Calculated properties

We ran PET-OMat-S (machine-learned potential) on a (110)-oriented Hf2ZrIrN surface (No. 63) (film thickness 9.3 Å) and found that its surface energy is 1.81 J/m2.
We ran WC on the (111) surface of Li2PtH6 (Fm-3m) (15.3 Å film) (remark: doubtful: it includes the strain energy of another functional's geometry) and found that its surface energy is 0.22 J/m2.
When a (010)-oriented Y6BS5 surface (No. 12) (film thickness 11.6 Å) is calculated with hybrid DFT (HSE06) (remark: doubtful: it includes the strain energy of another functional's geometry), the surface energy is 1.00 J/m2.
When a (100)-oriented CoAu8 surface (No. 139) (film thickness 8.7 Å) is calculated with DFT-PBEsol (remark: not the ground state; doubtful), the surface energy is 1.30 J/m2.
We ran DFT-PBEsol on a (11-20)-oriented BaCa2Br6 surface (No. 162) (film thickness 3.7 Å) and found that its surface energy is 0.23 J/m2.
When a (110)-oriented Pt3Au surface (No. 123) (film thickness 3.9 Å) is calculated with DFT (r2SCAN), the surface energy is 1.87 J/m2.
When a (101)-oriented Hf4CuP surface (No. 124) (film thickness 6.0 Å) is calculated with MACE-MPA-0 (machine-learned potential), the surface energy is 1.67 J/m2.
When a (110)-oriented Ir5Pt surface (No. 123) (film thickness 5.8 Å) is calculated with N12 (remark: doubtful: it includes the strain energy of another functional's geometry), the surface energy is 2.91 J/m2.
We ran DFT (r2SCAN) on the (110) surface of MoPt4 (I4/mmm) (7.7 Å film) and found that its surface energy is 2.32 J/m2.
We ran HSE12 on the (110) surface of Ni3Ga2Al (P4/mmm) (6.1 Å film) (remark: doubtful: it includes the strain energy of another functional's geometry) and found that its surface energy is 1.51 J/m2.
When the (10-10) surface of Hf2Ni4ZnIn (P-3m1) (7.2 Å film) is calculated with MACE-MPA-0 (machine-learned potential), the surface energy is 2.00 J/m2.
We ran DFT (r2SCAN) on a (110)-oriented Co2PdNi2 surface (No. 139) (film thickness 3.6 Å) and found that its surface energy is 2.13 J/m2.
We ran DFT (r2SCAN) on a (100)-oriented PtCu3Zn surface (No. 12) (film thickness 8.2 Å) and found that its surface energy is 1.53 J/m2.
When the (10-10) surface of BaO (P63/mmc) (15.6 Å film) is calculated with hybrid DFT (HSE06), the surface energy is 0.46 J/m2.
We ran EAM (force field) on a (010)-oriented TiTaMo4 surface (No. 65) (film thickness 14.3 Å) and found that its surface energy is 2.46 J/m2.
We ran r2SCAN+rVV10 on the (001) surface of TiAl2 (I41/amd) (12.1 Å film) (remark: doubtful: it includes the strain energy of another functional's geometry) and found that its surface energy is 1.91 J/m2.
When the (100) surface of Mg2Pd2In3 (C2/m) (9.1 Å film) is calculated with MACE-MPA-0 (machine-learned potential), the surface energy is 0.74 J/m2.
We ran DFT (r2SCAN) on a (010)-oriented ZrSSe surface (No. 62) (film thickness 3.8 Å) and found that its surface energy is 0.48 J/m2.
We ran PET-OMAD-S (machine-learned potential) on the (10-10) surface of Sc3Cu3SiGe2 (P-62m) (5.6 Å film) and found that its surface energy is 1.82 J/m2.
When a (11-20)-oriented LaAuAs surface (No. 156) (film thickness 8.8 Å) is calculated with HISS (remark: doubtful: it includes the strain energy of another functional's geometry), the surface energy is 0.89 J/m2.
When a (001)-oriented Mo2VO6 surface (No. 136) (film thickness 4.2 Å) is calculated with hybrid DFT (HSE06) (remark: doubtful: it includes the strain energy of another functional's geometry), the surface energy is 1.32 J/m2.
When the (100) surface of CaPtAuAl2 (P4/nmm) (4.3 Å film) is calculated with HISS+SOC (remark: doubtful: it includes the strain energy of another functional's geometry), the surface energy is 1.05 J/m2.
When the (101) surface of Hf2TiGe2 (P4/mbm) (9.8 Å film) is calculated with DFT-PBEsol, the surface energy is 2.31 J/m2.
We ran hybrid DFT (HSE06) on the (100) surface of HfTi2Ga2 (P4/mbm) (3.6 Å film) (remark: doubtful: it includes the strain energy of another functional's geometry) and found that its surface energy is 2.21 J/m2.